DFT results

We ran HSE06 on Mn<sub>6</sub>O<sub>6</sub>TeF<sub>6</sub> (space group R-3, No. 148) and found that its theoretical band gap E<sub>g</sub> is 3.34 eV.
We ran r²SCAN+rVV10 on TiPt3Sb5 (space group P21) and found that its mean atomic volume is 22.6 Å3/atom.
When BaBi<sub>2</sub>O<sub>5</sub> (space group Cmcm, No. 63) is calculated with r2SCAN, the ΔE<sub>f</sub> is -1.58 eV per atom.
We ran spin-polarised G0W0 from HSE06 (with r²SCAN+U's spin-orbit coupling added) on In<sub>3</sub>MoO<sub>6</sub> (space group P1, No. 1) and found that its exchange splitting of the conduction band minimum from G0W0 on top of HSE06 including spin-orbit coupling is 0.00 eV, its SOC-corrected G₀W₀ bandgap (HSE06 starting point) is 1.41 eV and its HSE06+G0W0+SOC energy of the lowest empty d level relative to the conduction band minimum is 2.88 eV.
When the (100) surface of Pr<sub>4</sub>Mn<sub>8</sub>GeSi<sub>3</sub>C<sub>4</sub> (space group Pm, No. 6) is calculated with r2SCAN, the surface energy σ is 1.76 J m-2.
When Sr<sub>3</sub>Nb<sub>2</sub>As<sub>4</sub> (space group R-3m, No. 166) is calculated with r2SCAN, the mean atomic volume is 27.6 Å3/atom.
When LiMn<sub>2</sub>Ga (space group F-43m, No. 216) is calculated with r2SCAN, the ΔE<sub>f</sub> is -0.21 eV per atom.
We ran r2SCAN on Zr3Ge2 (space group P4/mbm) and found that its compression modulus is 131 GPa.
When VTe (vanadium monotelluride) (space group R-3m, No. 166) is calculated with r²SCAN+rVV10, the ΔE<sub>f</sub> is -0.59 eV per atom.
We ran r²SCAN+rVV10 on ArSe<sub>2</sub> (space group R-3, No. 148) and found that its ΔE<sub>f</sub> is 0.07 eV per atom.
We ran r2SCAN on Rh<sub>3</sub>Be<sub>2</sub>As (space group P-3m1, No. 164) and found that its mass density is 9.28 g cm⁻³, its E<sub>compound</sub> − E<sub>competing</sub> phases is 82 meV atom⁻¹, its cohesive energy of the solid is 5.01 eV per atom and its total density of states (TDOS) at E<sub>F</sub> is 0.36 per eV per atom.
We ran r²SCAN+rVV10 on Pt<sub>3</sub>GeSe<sub>5</sub> (space group Cm, No. 8) and found that its ΔE<sub>f</sub> is -0.48 eV per atom.
We ran r2SCAN on Be<sub>2</sub>AlGe<sub>2</sub>N<sub>5</sub> (space group P2<sub>1</sub>, No. 4) and found that its net magnetization is 0.00 μB per atom.
When BaTi<sub>2</sub>Sb<sub>2</sub> (space group I4/mmm, No. 139) is calculated with r2SCAN, the mass density is 5.61 g cm⁻³, the E<sub>compound</sub> − E<sub>competing</sub> phases is 52 meV atom⁻¹, the cohesive energy of the solid is 4.09 eV per atom and the total density of states (TDOS) at E<sub>F</sub> is 0.43 per eV per atom.
We ran r2SCAN on the (100) surface of ScNiAs (space group F-43m, No. 216) (nonmagnetic calculation) (remark: may be polar) and found that its surface energy σ is 1.65 J m-2.
When the (110) surface of Ba<sub>2</sub>AgScO<sub>4</sub> (space group P4/mmm, No. 123) is calculated with r2SCAN (remark: may be polar), the surface energy σ is 1.76 J m-2.